## Al₃FeSc₄ (space group #123)
r2SCAN results
ρ: 3.54 g/cm³
energy relative to competing phases: 35 meV atom⁻¹
E_coh: 4.31 eV per atom
DOS at the Fermi level: 0.55 per eV per atom